* substrate-free HfO2 film 2 cation layers thick, cut parallel to the (100) plane of the cubic Fm-3m crystal, bare, held to its symmetry: r2SCAN+rVV10 (remark: not checked against measurements; keeps its phase only while its symmetry is held) average bond length of 2-fold coordinated surface O 2.09 angstrom, average net atomic charge (Bader) of surface oxygen with 2 cation neighbors -1.26 e